First-principles data

Formula & Space group & System & Theory & Remark & ΔE$_{sub}$ [eV] \\
\hline
ZnIn$_{2}$SSe$_{3}$ & P1, No. 1 & Br at the Se position (site 2 of 3), 1 of 15 replaced & r²SCAN & - & 0.95 \\
Nb5W4 & I4/mmm & Hf substituting for Nb (8-fold site), 1 in 15 & GGA-PBEsol & - & 0.34 \\
Ti$_{8}$C$_{5}$ & R$\bar{3}$m, No. 166 & Mn at the Ti position (3-fold site), 1 of 16 replaced & MS-B86bl & doubtful: it includes the strain energy of another functional's geometry & 1.19 \\
Zr3N2 & C2/m & Hf substituting for Zr (site 1 of 2), 1 in 21 & MACE-MPA-0 (machine-learned potential) & - & -0.07 \\
VTiCN & R3m, No. 160 & O at the N position (next to 6 Ti), 1 of 8 replaced & r²SCAN+D3(BJ) & - & -1.67 \\
MnAlF$_{5}$ & Cmcm, No. 63 & Ge at the Al position, 1 of 6 replaced & optPBE-vdW & doubtful: it includes the strain energy of another functional's geometry & 6.78 \\
Ag$_{2}$AlTe$_{3}$ & Cc, No. 9 & Cl at the Te position (site 3 of 3), 1 of 18 replaced & WC & doubtful: it includes the strain energy of another functional's geometry & -1.22 \\
Ru$_{5}$Rh$_{2}$Al$_{7}$ & P2/m, No. 10 & Co at the Rh position, 1 of 4 replaced & GGA-PBEsol & - & 1.14 \\
MoAl4 & Cm & Bi substituting for Al (site 4 of 7), 1 in 24 & HSE & - & 1.17 \\
15R-SiC & - & O at the C position (site 2 of 5), 1 of 35 replaced & GGA-PBEsol & - & -0.19 \\
WZn$_{6}$ & Fm$\bar{3}$m, No. 225 & Mo at the W position, 1 of 4 replaced & LDA & doubtful: it includes the strain energy of another functional's geometry & -0.42 \\
Ca2ScAgTe4 & P2/m & Na substituting for Ca (site 2 of 2), 1 in 8 & vdW-DF-C09 & doubtful: it includes the strain energy of another functional's geometry & 1.97 \\